First-principles data

Task: estimate the r2SCAN+rVV10 with independent particles and HSE06's gap, where absorption reaches 1 per μm result for chalcopyrite silver gallium telluride.
Answer: photon energy at which the absorption coefficient reaches 1 μm⁻¹ 1.41 eV

Task: estimate the r2SCAN+U with independent particles and r2SCAN+U's gap, where absorption reaches 1 per μm result for LiTiMoO4 (P4122).
Answer: photon energy at which the absorption coefficient reaches 1 μm⁻¹ 2.35 eV

Task: estimate the r2SCAN with independent particles and HSE06's gap, where absorption reaches 1 per μm result for (As2)(S6)2(As4O6)2 (R-3m) (gap: HSE06, wavelength: 589, thickness: 500) (remark: 0.61 eV above the gap).
Answer: photon energy at which the absorption coefficient reaches 1 μm⁻¹ 3.54 eV

Task: estimate the r2SCAN+U with independent particles and r2SCAN+U's gap, where absorption reaches 1 per μm result for CuO (C2/c) (gap: own, wavelength: 589, thickness: 30) (remark: by direct transitions alone, 0.32 eV above the indirect gap).
Answer: photon energy at which the absorption coefficient reaches 1 μm⁻¹ 1.81 eV

Task: estimate the r2SCAN with independent particles and HSE06's gap, where absorption reaches 1 per μm result for Cs2AuPO4 (C2/m) (gap: HSE06, wavelength: 589, thickness: 500).
Answer: photon energy at which the absorption coefficient reaches 1 μm⁻¹ 3.10 eV

Task: estimate the r2SCAN+U with independent particles and r2SCAN+U's gap, where absorption reaches 1 per μm result for AlCr6Rh3O24 (R3) (remark: by direct transitions alone, 0.06 eV above the indirect gap).
Answer: photon energy at which the absorption coefficient reaches 1 μm⁻¹ 1.22 eV

Task: estimate the r2SCAN+rVV10 with independent particles and HSE06's gap, where absorption reaches 1 per μm result for RbBaTiNbO6 (P4mm) (remark: by direct transitions alone, 1.42 eV above the indirect gap).
Answer: photon energy at which the absorption coefficient reaches 1 μm⁻¹ 3.55 eV

Q: What does r2SCAN with independent particles and HSE06's gap, where absorption reaches 1 per μm give for Mn5TiO12 (Cmmm) (gap: HSE06, wavelength: 193, thickness: 500)?
A: The photon energy at which the absorption coefficient reaches 1 μm⁻¹ is 2.06 eV.